DFT results

| Compound | Case | Method | Remark | Infrared band strength per cell for out-of-plane polarisation [km/mol] |
|---|---|---|---|---|
| amorphous SiO2 surface carrying 4.1 × 10¹⁴ OH/cm² | band of the Mo-O stretch of O bonded to Mo (one mode per cell) at the reacting site after the step O-H* + O-MoOCl3* → (O)2MoOCl2* + HCl (earlier: MoOCl4 binds at O-H and loses Cl as HCl), 1.5 nm² per periodic cell | r²SCAN+rVV10 | not checked against measurements; one small patch, and a learned potential made the glass; the product may have lower forms | 39 |